According to r2SCAN+rVV10, an isolated slab with 6 metal-atom layers built from bulk ferroelectric Pca21 ZrO2 in the (100) orientation (polarization axis c, -3% applied biaxial strain, adsorbate-free) (remark: this method missed its lab check) has a Δd_1,2/d_bulk (cation layers counted from the surface, average of both surfaces) of 1.9 %, a Δd_2,3/d_bulk (cation layers counted from the surface, average of both surfaces) of 0.9 % and a Δd_3,4/d_bulk (cation layers counted from the surface, average of both surfaces) of 0.5 %.

At the r2SCAN+rVV10 level, a free-standing (010) slab of monoclinic (P21/c) Hf0.5Zr0.5O2 with 6 cation layers (interleaved Hf and Zr planes, both faces modified with 2 NH-for-O replacement(s) each per 27 Å² cell) (remark: not checked against measurements) shows a Δd_1,2/d_bulk (cation layers counted from the surface, average of both surfaces) of -12.6 %, a Δd_2,3/d_bulk (cation layers counted from the surface, average of both surfaces) of 1.5 % and a Δd_3,4/d_bulk (cation layers counted from the surface, average of both surfaces) of -0.6 %.